According to r²SCAN+rVV10, the reaction Si-Si + HF → Si-F + H-Si of one molecule with one Si-Si bond in non-crystalline SiC hydrogenated to 42 at.% H (cell formula Si40C44H60) (one typical scissile bond of 2.21 Å, first coordination shell of the attacked Si: 1 H, 2 C, 1 Si, of the leaving Si: 3 C, 1 Si at 88°, 100° and 115° from the bond) (remark: the glass is a bond-switching model) has a calculated HOMO–LUMO gap at Γ of the initial molecule-free cell of 2.92 eV and a calculated cell bandgap at the Γ point with the molecule adjacent, prior to reaction of 2.92 eV.

According to PBE0-D3(BJ) on r²SCAN+rVV10 geometries, the reaction Si-O + H2O → Si-OH + H-O of one molecule with one Si-O bond in non-crystalline Hf2Si2O5N2 (one bond chosen as representative, 1.59 Å long, coordination 3 O + 1 N at the attacked Si and 2 Si at the leaving O, angle at that O 171°) (remark: a learned potential made the glass; the attacked bond doesn't fully break) has a calculated supercell band gap at Γ in the product state of 4.83 eV.

At the r²SCAN+rVV10 level, the reaction Ti-O + NH3 → Ti-NH2 + H-O of one molecule with one Ti-O bond in non-crystalline TiO2 (breaking one 1.92 Å bond, chosen for its low saddle-point energy, between an attacked Ti with 5 O ligands and a leaving O linking 3 Ti at 105° and 114° to the bond) (remark: a learned potential made the glass) shows a calculated HOMO–LUMO gap at Γ of the initial molecule-free cell of 3.00 eV and a calculated cell bandgap at the Γ point with the molecule adjacent, prior to reaction of 3.00 eV.

At the r²SCAN+rVV10 level, the reaction Si-N + HBr → Si-Br + H-N of one molecule with one Si-N bond in amorphous Si36N22C28H54 (SiCN:H, [H] = 39 at.%) (at a single typical bond 1.76 Å long, where the attacked Si has 1 Si–H, 1 Si–N and 2 Si–C bonds and the leaving N has 3 N–Si bonds, the reacting one at 106° and 117° to the others) (remark: the glass is a bond-switching model) shows a calculated HOMO–LUMO gap at Γ of the initial molecule-free cell of 3.94 eV, a calculated cell bandgap at the Γ point with the molecule adjacent, prior to reaction of 3.92 eV and a calculated supercell band gap at Γ in the product state of 4.01 eV.

According to PBE0-D3(BJ) on r²SCAN+rVV10 geometries, the reaction Si-O + NH3 → Si-NH2 + H-O of one molecule with one Si-O bond in amorphous porous organosilicate (SiCOH) with a 2:3 molar ratio of methyl groups to silicon (Si27C18O45H54 structural model) (one bond chosen as representative, 1.62 Å long, coordination 3 O + 1 C at the attacked Si and 2 Si at the leaving O, angle at that O 141°) (remark: the glass is a bond-switching model) has a calculated HOMO–LUMO gap at Γ of the initial molecule-free cell of 7.82 eV, a calculated cell bandgap at the Γ point with the molecule adjacent, prior to reaction of 6.69 eV, a calculated band gap Eg at Γ for the transition structure of 6.99 eV and a calculated supercell band gap at Γ in the product state of 7.13 eV.

At the PBE0-D3(BJ) on r²SCAN+rVV10 geometries level, the reaction Al-O + H2S → Al-SH + H-O of one molecule with one Al-O bond in non-crystalline Al2O3 (one representative bond, d(Al–O) = 1.77 Å, forming ∠Al–O–Al = 127° and 130°, attacked Al bound to 5 O, leaving O to 3 Al) (remark: a learned potential made the glass) shows a calculated HOMO–LUMO gap at Γ of the initial molecule-free cell of 6.29 eV.

According to PBE0-D3(BJ) on r²SCAN+rVV10 geometries, the reaction Si-C + H2 → Si-H + H-C of one molecule with one Si-C bond in SiOCN glass (H atomic fraction 11%, model stoichiometry Si40O40N18C10H14) (at one 1.93 Å bond picked as typical, with the attacked Si bonded to 1 O, 1 N and 2 C, and the leaving C to 4 Si at angles of 102°, 107° and 113° to the bond) (remark: the glass is a bond-switching model) has a calculated HOMO–LUMO gap at Γ of the initial molecule-free cell of 6.04 eV, a calculated cell bandgap at the Γ point with the molecule adjacent, prior to reaction of 6.10 eV, a calculated band gap Eg at Γ for the transition structure of 5.72 eV and a calculated supercell band gap at Γ in the product state of 5.96 eV.